Simulation summary

| formula | space group | system | functional | remark | result |
|---|---|---|---|---|---|
| amorphous SiO2 with a methylated surface, used as a model of SiOCH, having 2.8 Si-CH3 and 1.4 OH per square nanometer | - | tricarbonyl(trimethylenemethane)ruthenium adsorbed on a full inhibitor layer of HCOOH (bound by HCOOH + OH* → CHO2* + H2O; 1.4 per nm²), 1.45 nm² cell | transition-state theory on HSE06-D3(BJ)//r2SCAN+rVV10 | not checked against measurements; one patch of a glass that a learned potential made; the slab may have a lower form; with estimated vibrations | 150 °C rate constant for desorption as the intact molecule, as log10(k/s⁻¹) 12.1 |
| elemental silicon-I | - | chromium interstitial (Cr_i), charge +1, spin 5/2, about Td symmetry, nucleus: Si with 4 Si at 2.35 to 2.42 Å and 1 Cr at 2.75 Å, 2.75 Å from the atom with the most spin, mean of 6 alike | DD-PBE0 on HSE06 geometries | the isotropic part lacks core polarization | Si-29 contact hyperfine constant 1.51 MHz; anisotropic ²⁹Si hyperfine constant b (A∥ = a + 2b) -1.57 MHz |
| low-density amorphous InGaZnO4 (5.24 g/cm³) | - | O atom (bonded to 2 In and 1 Ga; 2.86 Å from the defect) at interstitial H (charge -1; as a hydroxyl; nearest metals In at 2.6 Å, In at 2.6 Å, Ga at 2.7 Å, Ga at 2.8 Å and In at 2.8 Å) | DFT (r2SCAN) | not checked against measurements; a learned potential made the glass; metals trap two of the electrons, and in HSE06 such forms are almost never as stable as charge +1; without the cell's charged background, about 0.2 eV higher per unit of positive charge; with the core hole its sign may differ | O 1s BE shift (initial state only) vs. mean O BE of the defect-free film 0.34 eV; O 1s BE shift (initial state only, same atom, defective minus pristine) -0.13 eV |
| gaseous YCl2(NHMe)⁺ | - | doublet, cation of: dichloro(methylamido)yttrium | ωB97X-D3(BJ) | - | stockholder (Hirshfeld) charge on Y 1.05 e; partial charge per Cl atom (Hirshfeld) -0.21 e; Hirshfeld charge on the methylamido ligand 0.37 e; Hirshfeld spin population ρ_spin(Y) 0.04; Hirshfeld spin population on each Cl atom 0.01; Hirshfeld spin population on the methylamido ligand 0.95 |
| amorphous indium gallium oxide with an atomic In:Ga ratio of 1:1 | - | O atom (bonded to 2 In and 1 Ga at 1.83 to 2.12 Å) (the lower in coupling of 2 such), defect-free, quenched sample 4 | HSE06 on r2SCAN geometries | such values missed their lab check; a learned potential made the glass | C_Q(¹⁷O) 3.49 MHz |
| bare Ge(100) in the p(2×2) buckled-dimer reconstruction | - | Cl atom (in Cl3Hf; bonded to Hf; Cl-Hf 2.29 Å) of the adsorbed product of the step HfCl4 → HfCl3* + Cl*, coverage 0.78 per nm² | r2SCAN ΔSCF on r2SCAN+rVV10 geometries | not checked against measurements; the product may have lower forms | initial-state contribution to the Cl 2p3/2 core-level shift relative to Cl bonded to Hf in gas-phase HfCl4 -0.30 eV |
| alpha-aluminum(III) oxide | - | vacancy-chlorine pair (Va_O–Cl_O), charge 0, spin 1/2, about C1 symmetry, nucleus: O with 4 Al at 1.82 to 2.04 Å, 3.31 Å from the atom with the most spin | hybrid DFT (HSE06) | - | atomic p spin population ρp (PAW sphere) 0.022 electrons |
| gas-phase ion-pair dissociation e⁻ + TeO2Br → TeO2⁺ + Br⁻ + e⁻ | - | - | CCSD(T)//ωB97X-D3(BJ) | not checked against measurements; spin-contaminated | thermochemical reaction threshold ΔE(0 K) 8.22 eV |
| dissociative electron attachment to gas-phase C2F2 yielding F⁻ and C2F | - | parent molecule: difluoroacetylene | CCSD(T)//ωB97X-D3(BJ) | not checked against measurements | thermochemical reaction threshold ΔE(0 K) 2.01 eV |
| cubic indium monophosphide | F-43m | substitutional lithium impurity at the indium site (Li_In), charge -2, no free-carrier scattering, 1e20 defects/cm³ | PBEsol (partly with r2SCAN force constants) + T-matrix and Boltzmann transport | the same calculation in r2SCAN missed its lab check on dopants that give free carriers; the defect's scattering is probably a little low; the change in the bonds probably reaches beyond the atoms calculated | relative decrease in lattice thermal conductivity κL at 300 K 63 %; increase in thermal resistivity at 300 K 33 m K/kW |
| reaction Ti(N(CH3)2)* → Ti(CH3NCH2)* + H* on Si/Ti-terminated C54-TiSi2(131) (axes a < b < c) | - | - | harmonic transition-state theory on RPBE//rev-vdW-DF2 | the barrier may be too low, as DFT didn't follow the whole path | log10 of the forward rate coefficient in s⁻¹ at 200 °C 7.2; log10 of the forward rate coefficient in s⁻¹ at 300 °C 8.1; log10 of the forward rate coefficient in s⁻¹ at 400 °C 8.8; log₁₀(k_−1/s⁻¹), reverse step, per site with θ = 1 for each reacting adsorbate, T = 300 °C 9.5 |
| Ti(CH3)(NH2)Cp2 adsorbed on N/Ti-terminated TiN(100) | - | - | rev-vdW-DF2 | - | shortest interfacial N–Ti bond, adsorbate N to surface Ti 2.29 Å; maximum Ti–C bond distance in the adsorbate 2.42 Å; largest C-C bond length inside the adsorbate 1.42 Å; adsorbate Ti–N bond length 2.10 Å |